Calculated properties

Sc2Rh3Zn2 (space group C2/m) by DFT (r2SCAN) (remark: metallic, and in good metals electrons carry most of the heat) => Pugh's ratio B/G 2.58, P-wave velocity V_P 4.91 km s⁻¹, transverse acoustic velocity 2.48 km s⁻¹, average sound velocity 2.78 km s⁻¹, Debye temperature T_D 331 K, κ_min 0.88 W/m-K